Q: What does TASK on r2SCAN geometries give for F-43m BP containing 6.7×10²⁰ cm⁻³ of Cd_B defects (1.56% of B sites) (periodic neutral impurities, r2SCAN lattice of the undoped host, spin-orbit coupling neglected) (remark: not checked against measurements; its carriers are neither clearly free nor bound; the valence band edge is ill-defined)?
A: The shift on doping of the lowest level into which the valence band edge splits is -0.430 eV, the spectral weight of the lowest level into which the valence band edge splits is 41 %, the shift on doping of the second-lowest level into which the valence band edge splits is 0.379 eV and the spectral weight of the second-lowest level into which the valence band edge splits is 55 %.

Q: What does r2SCAN+rVV10//rev-vdW-DF2 give for RhCl3 on C2H5-precovered Rh(111) (5.0 C2H5/nm²) (slab cell with a surface area of 1.01 nm²) (remark: the same calculation in rev-vdW-DF2 missed its lab check on clean surfaces; an adsorbed state may be short-lived; it may split as it lands; the slab's lower magnetic state isn't used)?
A: The adsorption energy (negative if bound) is -4.18 eV and the change in adsorption energy from the clean surface (positive if weaker) is 1.14 eV.

Task: estimate the LC-ωPBE-D3(BJ)/SMD//B3LYP-D4 result for the reaction in which H2O2 in water oxidizes the indium–antimony bond of the InSb model cluster InCl2(H2O)-SbH2 (stepwise oxidation mechanism, 3 additional explicit waters, etchant concentration 1 mol/L) (remark: this method missed its lab check; the change with temperature is unreliable; the metal has fewer neighbors than in many solids, so may react far more easily than its film; the metal may hold too few waters; ωB97M-V's barriers on metals are below measured ones).
Answer: log10 of the Eyring rate per bond in s⁻¹ (80 °C, 1 mol/L of etchant) -9.7

Q: What does HSE06 on r2SCAN geometries give for an O atom (bonded to 1 In, 1 Ga and 1 Zn; 3.12 Å from the defect) at an O vacancy (charge 0; the missing O was bonded to 1 In and 2 Ga; nearest metals Ga at 1.6 Å, In at 1.7 Å, Ga at 2.8 Å, Ga at 3.2 Å and Ga at 3.6 Å) in amorphous In-Ga-Zn-O (In:Ga:Zn = 2:3:1) (remark: such values missed their lab check; a learned potential made the glass; includes a lasting rearrangement of the glass)?
A: The quadrupole coupling C_Q of ¹⁷O is 5.36 MHz.